Simulation summary

At the ωB97X-D3(BJ) level, the gas-phase ligand exchange MoOF4 + AlH3 → MoH(O)F3 + AlH2F shows a length of the reacting Mo–F bond in the first reactant of 1.84 Å, a Mayer bond order of the reacting Mo-F bond in the first reactant of 0.90, a first reactant's Hirshfeld charge on molybdenum of 1.13 e, a r(Al-H) for the reacting bond of reactant 2 of 1.59 Å, an Al–H Mayer bond order in the second reactant (reacting bond) of 0.95 and a Hirshfeld charge at the Al center of the second reactant of 0.49 e.